DFT results

1. CaF₂ [Fm3̄m], Ge substitutional on Ca: r²SCAN unpaired-spin count for q = +2 0.0, unpaired-spin count for q = 0 0.0, unpaired-spin count for q = -1 1, unpaired-spin count for q = -2 0.0, unpaired-spin count for q = -3 1, unpaired-spin count for q = -4 0.0
2. β-N₄Si₃, Pd substitutional on Si: r²SCAN (remark: the spin is unsure) unpaired-spin count for q = +2 0.0, unpaired-spin count for q = +1 1, unpaired-spin count for q = -3 1, unpaired-spin count for q = -4 0.0, Pd local moment for q = +1 (PAW sphere) 0.35 μ_B, Pd local moment for q = -3 (PAW sphere) 0.55 μ_B
3. rutile O₂Ti [P4₂/mnm], interstitial Li atom: r²SCAN (remark: a lower state may be missing) unpaired-spin count for q = +1 0.0, unpaired-spin count for q = 0 1
4. O₃W [P2₁/c], interstitial F atom: r²SCAN (remark: the spin is unsure; a lower state may be missing) unpaired-spin count for q = +2 1, unpaired-spin count for q = +1 0.0, unpaired-spin count for q = -1 0.0, F local moment for q = +2 (PAW sphere) 0.00 μ_B
5. cubic CdS [F4̄3m], interstitial As atom: r²SCAN (remark: the spin is unsure; a lower state may be missing) unpaired-spin count for q = +2 1, unpaired-spin count for q = +1 0.0, unpaired-spin count for q = 0 1, As local moment for q = +2 (PAW sphere) 0.28 μ_B, As local moment for q = 0 (PAW sphere) 0.28 μ_B
6. O₂Zr [P4₂/nmc], Be substitutional on Zr: r²SCAN (remark: the spin is unsure) unpaired-spin count for q = +4 2, unpaired-spin count for q = +3 1, unpaired-spin count for q = +2 0.0, unpaired-spin count for q = -2 0.0
7. 4H-CSi [P6₃mc], Mo substitutional on C, lattice site of multiplicity 2 and Wyckoff letter b, bonded to 4 Si, bond lengths averaging 1.88 Å: r²SCAN (remark: the spin is unsure) unpaired-spin count for q = +3 1, unpaired-spin count for q = +2 0.0, unpaired-spin count for q = +1 1, unpaired-spin count for q = 0 0.0, unpaired-spin count for q = -1 1, Mo local moment for q = +3 (PAW sphere) 0.66 μ_B
8. bixbyite In2O3 [Ia-3], Mo on In's site, on the 24d site with 6 O neighbours at a mean 2.19 Å: r²SCAN (remark: a lower state may be missing; the spin is unsure) unpaired-spin count for q = +3 0.0, unpaired-spin count for q = +2 1, unpaired-spin count for q = +1 2, Mo local moment for q = +2 (PAW sphere) 0.84 μ_B, Mo local moment for q = +1 (PAW sphere) 1.69 μ_B
9. zincblende AlP [F4̄3m], Sb substitutional on Al: r²SCAN unpaired-spin count for q = +2 0.0, unpaired-spin count for q = +1 1, unpaired-spin count for q = 0 0.0, Sb local moment for q = +1 (PAW sphere) 0.11 μ_B
10. h-BN [P63/mmc], Sn on B's site: r2SCAN+rVV10 unpaired-spin count for q = +1 0.0, unpaired-spin count for q = 0 1, unpaired-spin count for q = -1 0.0, Sn local moment for q = 0 (PAW sphere) 0.35 μ_B
11. monoclinic HfO₂ [P2₁/c], interstitial Na atom: r²SCAN (remark: a lower state may be missing) unpaired-spin count for q = +1 0.0, unpaired-spin count for q = 0 1